At the PBEsol level, the (001) surface of AgCu4 (C2/m) (12.4 Å film) (remark: doubtful) shows a near-Fermi-level density of states (DOS, window half-width ≈ 0.2 eV) of 0.339 states/eV per atom. According to HSE06, Hf on the In site (site 2 of 5) in In5Al2PAs6 (Imm2) (1 in 10) (remark: doubtful: a missing or small moment may come from starting with too little spin, or none) has a calculated largest gap near E_F of 1.044 eV, a total spin magnetic moment of the cell of 0.000 μ_B and a largest local magnetic moment (spin contribution) of 0.000 μ_B. According to r2SCAN, a neutral Al interstitial in La3CdAlS7 (P63) (24-atom cell, from the pure elements) has a formation energy of 2.71 eV. At the r2SCAN level, the (0001) surface plane of TiZn6 (R-3m) (20.7 Å film) shows a near-Fermi-level density of states (DOS, window half-width ≈ 0.2 eV) of 0.448 states/eV per atom.